First-principles data

* BiAsSeTe<sub>2</sub> (R3m): PET-MAD-S 1.6+D3(BJ) (machine-learned potential) C<sub>44</sub> 19.27 GPa
* face-centered cubic Pt: DFT (PBEsol) C<sub>44</sub> 79.85 GPa [experimental value: C44 = 76.5 GPa (single crystal, 300 K)]
* Fe<sub>5</sub>W<sub>3</sub> (Im-3m), on the lattice of Mo5W3: AM05 magnetic moment per atom 1.3 Bohr magnetons per atom
* Hg<sub>3</sub>SeTe<sub>2</sub> (C222): WC formation energy -0.2 eV per atom